## AlO₃Si (P3̄1m, no. 162)
r2SCAN meta-GGA results
Al 3p PDOS per atom integrated over occupied states: 0.7
occupied Al 3p band center relative to the valence band maximum: -5.18 eV
Si 3p PDOS per atom integrated over occupied states: 1.3
occupied Si 3p band center relative to the valence band maximum: -4.38 eV
O 2p PDOS per atom integrated over occupied states: 5.2
occupied O 2p band center relative to the valence band maximum: -3.83 eV

## Ba₃WO₆ (barium tungsten oxide) (R3̄, no. 148)
r2SCAN meta-GGA results
ΔEf: -2.9 eV per atom

## SrYMg₂ intermetallic (P4/mmm, no. 123)
r2SCAN meta-GGA results
mean net atomic charge of Sr from Bader analysis: 1.14 e
mean net atomic charge of Y from Bader analysis: 0.89 e
mean net atomic charge of Mg from Bader analysis: -1.02 e

## LaPt₂Zn₃ intermetallic (C2/m, no. 12)
r2SCAN meta-GGA results
Zn 3d PDOS per atom integrated over occupied states: 10
occupied Zn 3d band center relative to the Fermi level: -7.49 eV